Q: What does r2SCAN+rVV10 give for monoclinic Ag2 Au1 Rb1 S2 (space group C2/m) (-0.8% (010) biaxial strain)?
A: The energy relative to the unstrained cell is 0.340 meV/atom and the mean in-plane stress, positive in tension is -0.259 GPa.

Q: What does revTPSS give for dreyerite (BiVO4) (uniaxial [001] strain of +4.5%, laterally clamped)?
A: The energy relative to the unstrained cell is 21.74 meV/atom and the uniaxial stress, positive in tension is 10.37 GPa.

Q: What does r2SCAN+rVV10 give for monoclinic ordered CdGeAs0.5P1.5 (space group C2) (uniaxial strain ∥ [100]: +1%)?
A: The energy relative to the unstrained cell is 0.552 meV/atom and the uniaxial stress, positive in tension is 0.780 GPa.

Q: What does r²SCAN give for half-Heusler TaIrGe (-1% (110) biaxial strain)?
A: The energy relative to the unstrained cell is 4.135 meV/atom and the mean in-plane stress, positive in tension is -3.775 GPa.